Simulation summary

WSi2 (tungsten silicide) (No. 225) / PBE / DOS near EF (about ±0.2 eV) 0.798 states/eV per atom
SnGe (tin germanide) (No. 216) / PBEsol (remark: doubtful) / DOS near EF (about ±0.2 eV) 0.062 states/eV per atom
zinc-blende SiGe (No. 216) / PET-OMat-S (machine-learned potential) / energy relative to the Cm phase 6.79 meV/atom
CdI2-type FeCl2 / LDA / DOS near EF (about ±0.2 eV) 0.820 states/eV per atom / average vF 1.398 10⁵ m/s / spin polarisation of the electronic states near the Fermi level -100 % / largest on-site spin moment 3.439 μB; vs expt.: FeCl2 (rhombohedral, R-3m): ordered moment 4.5 μB (for Fe, neutron diffraction)